Calculated properties

With vdW-DF2, we obtain for Y4MnRe5Ni2Si8 (space group I-42m) (remark: doubtful: it includes the strain energy of another functional's geometry) a ΔE_mix vs. P-4m2 Y2Mn3NiSi4 and P-4m2 Y2Re3NiSi4 of -2.536 meV/atom.
Calculations on Y4Mn3Re3Ni2Si8 (space group No. 121) with vdW-DF2 (remark: doubtful: it includes the strain energy of another functional's geometry) yield a ΔE_mix vs. P-4m2 Y2Mn3NiSi4 and P-4m2 Y2Re3NiSi4 of -0.066 meV/atom.